Calculated properties

[LAK on r2SCAN geometries] GaSb (F-43m) with Si on 1.56% of the Ga sites (2.7×10²⁰ cm⁻³), periodic array of neutral dopants, at the undoped r2SCAN+rVV10 lattice, no spin-orbit coupling (remark: the same calculation in HSE06 missed its lab check; the sampled k-points may miss some valleys): rise of the absorption edge (undoped host with as many electrons in jellium) = 0.384 eV, optical effective mass (undoped host with as many electrons in jellium) = 0.162 m_e, unscreened plasma energy (undoped host with as many electrons in jellium) = 1.53 eV
[HSE06 on r2SCAN geometries] amorphous ternary oxide containing gallium and zinc in a mole ratio of 5 to 1, Ga atom (bonded to 4 O; 3.97 Å from the defect) at two interstitial H from a split H2 (charge 0; as one H on metal and a hydroxyl; the metals nearest to either H are Ga at 1.6 Å, Ga at 2.4 Å, Ga at 2.5 Å, Zn at 2.8 Å and Ga at 3.0 Å) (remark: such values missed their lab check; a learned potential made the glass): quadrupole coupling C_Q of ⁷¹Ga = 30.7 MHz
[optB86b-vdW on r2SCAN geometries] Ru (P63/mmc), vacancy-mediated migration of K, substitutional on the Ru site, paired with V_Ru (remark: the same calculation in r2SCAN missed its lab check on differences between solutes): activation energy of diffusion with equilibrium vacancies = 4.02 eV, activation energy of diffusion at a fixed vacancy concentration = 1.08 eV
[RPBE//rev-vdW-DF2] CH3CH2I* → C2H5* + I* step on rhodium(111) carrying 2.5 preadsorbed N,N'-dimethylacetamidinate (Me-amd) ligands per nm², 1.57 nm² cell, Me-amd: N,N'-dimethylacetamidinate: reverse activation barrier from the separately adsorbed products = 2.04 eV
[HSE06 ΔSCF on r2SCAN+rVV10 geometries] fluorinated wurtzite ZnO(10-10) (F coverage 11.9 nm⁻²), C atom (bonded to 3 H and O) of intact adsorbed MeOH, θ = 0.75 nm⁻² (remark: not checked against measurements; the surface is metastable, as it has a lower form): core-level C 1s binding-energy shift (relative to C bonded to 3 H and O in gaseous MeOH) = 0.12 eV
[HSE06 on r2SCAN geometries] GaAlAs2 (P-4m2) with Cd on 6.25% of the Al sites (6.8×10²⁰ cm⁻³), ordered alloy, periodic array of neutral dopants, at the undoped r2SCAN lattice, no spin-orbit coupling (remark: not checked against measurements): Fermi level below the valence band edge (undoped host with as many holes in rigid bands) = 0.188 eV, density of states at the Fermi level (undoped host with as many holes in rigid bands) = 5.7e+21 per eV per cm³
[r2SCAN-D4/SMD//B3LYP-D4] the aqueous cleavage of the Ge-O bond of Ge(SiH3)3-OH (a cluster model of SiGe) by H2O2 (keeping its O-O bond), 3 further explicit waters, etchant at 1 mol/L, direct path with no adduct (remark: this method missed its lab check): Gibbs energy of the reactant complex relative to the separated reactants (25 °C) = 14.4 kJ/mol, Gibbs energy of the transition state relative to the separated reactants (Ge-O forms, Ge-O breaks and 4 H transfers, 25 °C) = 82.7 kJ/mol, Gibbs energy of the product complex relative to the separated reactants (25 °C) = 13.0 kJ/mol
[LAK on r2SCAN geometries] amorphous ternary oxide containing indium and zinc in a mole ratio of 2 to 1, In atom (bonded to 6 O; 3.80 Å from the defect) at an O vacancy holding one H (charge -1; as H on metal; the missing O was bonded to 2 In and 1 Zn; nearest metals In at 1.4 Å, In at 2.0 Å, Zn at 3.1 Å, Zn at 3.2 Å and In at 3.7 Å) (remark: such values missed their lab check, which had only other elements; a learned potential made the glass; metals trap two of the electrons, and in HSE06 such forms are almost never as stable as charge +1; includes a lasting rearrangement of the glass): quadrupole coupling C_Q of ¹¹⁵In = 206 MHz
[r2SCAN-D4/SMD//B3LYP-D4] Ti–O bond cleavage by HCl in the titanium silicate cluster model Ti(OSiH3)2(OH)-OSiH3 in aqueous solution, 1 M pre-complexed etchant, +3 explicit H2O, new metal-ligand bond forms first (remark: this method missed its lab check; the metal has fewer neighbors than in many solids, so may react far more easily than its film; the metal may hold too few waters; ωB97M-V's barriers on metals are below measured ones; forms with a further bridge, which can be much lower, were left out): Gibbs energy barrier at 25 °C (largest rise from the reactants or any minimum reached first, even off the path) = 53.1 kJ/mol, log10 of the Eyring rate per bond in s⁻¹ (25 °C, 1 mol/L of preassociated etchant) = 3.5
[hybrid DFT (HSE06)] cubic In2O3, Ga_In–Ga_In center, most stable configuration of each charge state (remark: the supercell may bias an open shell's anisotropy; not checked against measurements): lowest principal value of the elastic dipole (positive if it expands the crystal) (charge +1, Fermi level at the valence band top) = -16.6 eV, middle principal value of the elastic dipole (positive if it expands the crystal) (charge +1, Fermi level at the valence band top) = -14.2 eV, highest principal value of the elastic dipole (positive if it expands the crystal) (charge +1, Fermi level at the valence band top) = -12.6 eV
[DD-PBE0 on HSE06 geometries] diamond cubic Si (Fd-3m), In on Si's site next to Te on Si's site, charge 0, spin 1/2, about C3v symmetry, nucleus: Te with 3 Si at 2.60 to 2.61 Å and 1 In at 2.85 Å, part of the defect, 2.6 Å from the atom with the most spin (remark: the cell is far too small for this state; the isotropic part lacks core polarization): isotropic ¹²⁵Te hyperfine coupling a = -2145 MHz, axial ¹²⁵Te hyperfine coupling b (A∥ = a + 2b) = -25.0 MHz
[LAK on r2SCAN geometries] a-InGaZnO (In:Ga:Zn = 2:1:1), O atom (bonded to 4 In; 3.47 Å from the defect) at two interstitial H from a split H2 (charge 0; as one H on metal and a hydroxyl; the metals nearest to either H are In at 1.7 Å, Zn at 2.5 Å, Ga at 2.6 Å, In at 2.6 Å and Ga at 3.0 Å) (remark: such values missed their lab check; a learned potential made the glass; the structure isn't a minimum in HSE06; the sign means little, as η is near 1): quadrupole coupling C_Q of ¹⁷O = -2.40 MHz
[ωB97M-V/C-PCM//B3LYP-D4] SiH2(GeH3)-OH + OH⁻ Si-O bond-cleavage step in water, on a cluster model of SiGe, associative attack at 1 molar etchant, with 3 more water molecules included explicitly (remark: this method missed its lab check): Gibbs energy of the reactant complex relative to the separated reactants (25 °C) = -16.2 kJ/mol, Gibbs energy of the first transition state relative to the separated reactants (Si-O forms, 25 °C) = 35.1 kJ/mol, Gibbs energy of the intermediate relative to the separated reactants (adduct, 25 °C) = -6.8 kJ/mol, Gibbs energy of the second transition state relative to the separated reactants (Si-O breaks and H transfer, 25 °C) = 34.2 kJ/mol, Gibbs energy of the product complex relative to the separated reactants (25 °C) = -16.9 kJ/mol
[harmonic transition-state theory on r2SCAN+rVV10//rev-vdW-DF2] reaction Ni(EtCp)2* → Ni(EtCp)* + (EtCp)* on Ni/Si-terminated NiSi(111) precovered with 5.2 Cl per nm², in-plane cell area 1.54 nm² (remark: the same calculation in rev-vdW-DF2 missed its lab check on clean surfaces' barriers; the layer rearranges into a higher form than its reference, and a lower one may exist; the search may have missed a lower arrangement of the layer; a lower path may have been missed; DFT didn't follow the whole path; the saddle is mainly another motion than the bond's breaking; may be too fast, as any rise to the separated fragments isn't counted): log10 of the forward rate constant in s⁻¹ (200 °C) = 3.2, log10 of the forward rate constant in s⁻¹ (300 °C) = 4.8, log10 of the forward rate constant in s⁻¹ (400 °C) = 5.9
[LAK on r2SCAN geometries] amorphous InGaZnO4 cooled from the melt at 3 K/ps, Zn atom (bonded to 5 O; 2.92 Å from the defect) at an O vacancy with one H 2.1 Å away (charge -1; as H on metal; the missing O was bonded to 2 In, 1 Ga and 1 Zn; the metals nearest to the vacant site are In at 1.3 Å, In at 2.1 Å, Ga at 2.3 Å, Zn at 2.7 Å and Ga at 3.4 Å) (remark: such values missed their lab check; a learned potential made the glass; metals trap two of the electrons, and in HSE06 such forms are almost never as stable as charge +1): quadrupole coupling C_Q of ⁶⁷Zn = -26.8 MHz
[r2SCAN on HSE06 geometries] GaN, F_i–Be_Ga center, charge -1, spin 1/2, about Cs symmetry, nucleus: Ga with 4 N at 1.87 to 1.96 Å, 1.87 Å from the atom with the most spin: quadrupole coupling eQVzz/h of ⁶⁹Ga = 20.3 MHz, net spin on the atom (in its Voronoi cell) = -0.007 electrons
[ωB97X-D3(BJ)] transition state for the gas-phase protolysis reaction IrCl3 + HCOOH → Ir(HCOO)Cl2 + HCl, on the triplet potential energy surface: H-Cl distance (forming bond) = 1.32 Å, H-Cl Mayer bond order (forming bond) = 0.87
[DFT (r2SCAN)] amorphous In-Ga-Zn oxide (In:Ga:Zn = 3:2:1), Ga atom (bonded to 4 O; to 5 O without the defect; 3.70 Å from the defect) at an O vacancy (charge +2; the missing O was bonded to 3 In; nearest metals In at 2.0 Å, In at 2.3 Å, In at 2.4 Å, Ga at 3.1 Å and Ga at 3.4 Å) (remark: not checked against measurements; a learned potential made the glass; without the cell's charged background, about 0.2 eV higher per unit of positive charge; with the core hole its sign may differ): initial-state Ga 1s binding-energy shift (relative to its element's mean in the defect-free film) = -0.38 eV, initial-state Ga 1s binding-energy shift (relative to the same atom without the defect) = -0.35 eV
[PBEsol with a finer k-mesh on r2SCAN+rVV10 geometries] polar Pca2_1 Hf0.5Zr0.5O2(001) slab between the Ti faces of two TiN(111) electrodes shorted together, thickness 8 cation planes, ordered alloy, rock-salt TiN strained to the film's in-plane lattice, abrupt single-domain, P relative to the cubic fluorite reference, Nb in place of the metal of the top interface's first electrode plane, P oriented toward the top interface (remark: the same calculation in HSE06 missed its lab check): electron barrier (interface that the polarization points away from) = 0.83 eV, electron barrier (interface that the polarization points toward) = 1.60 eV, hole barrier (interface that the polarization points away from) = 3.23 eV, hole barrier (interface that the polarization points toward) = 2.46 eV
[LAK on r2SCAN geometries] a-InGaZnO (In:Ga:Zn = 2:3:1), O atom (bonded to 3 In and 1 Zn; 3.60 Å from the defect) at an O vacancy (charge +2; the missing O was bonded to 2 In and 2 Ga; nearest metals Ga at 2.2 Å, In at 2.4 Å, In at 2.5 Å, Ga at 3.0 Å and Ga at 3.3 Å) (remark: such values missed their lab check; a learned potential made the glass): quadrupole coupling C_Q of ¹⁷O = 2.13 MHz
[r2SCAN+rVV10] In-doped, O-deficient tetragonal ZrO2 (P42/nmc) with In on 6.25% of cation sites and compensating vacancies on 1.56% of O sites, εxx = εyy = 0% referred to the polar phase's (001) plane, this phase's own lowest-energy orientation, one SQS realization, Zr30In2O63 (remark: this method missed its lab check): energy relative to the polar Pca21 film = 18.6 meV per formula unit
[rev-vdW-DF2] α-cristobalite SiO2(101) with 4.9 single silanols per nm², band of the C-N stretch of N bonded to C and Mo (mixed with the Mo-N stretch of N bonded to C and Mo; the higher in wavenumber of 2 such; one mode per cell) at the reacting site after the step O-H* + Mo(NtBu)2(NMe2)2 → O-Mo(NtBu)2(NMe2)* + HNMe2, 1.6 nm² cell (remark: not checked against measurements; the product may have lower forms): infrared intensity (per cell, field normal to the surface) = 4.0 km/mol
[DD-r2SCAN] zinc-blende SiGe, Cu_i, ordered alloy, total magnetic moment 0 μB for q = +1 and 1 μB for q = 0 (remark: such barriers missed their lab check, and real ones can be far lower): Marcus capture barrier (electron capture at charge +1) = 0.98 eV
[hybrid DFT (HSE06)] MgZn3Se4 (P-43m), Ge_Mg, ordered alloy (remark: a charge may not be stable): emission width at 300 K (electron capture at charge +2) = 0.44 eV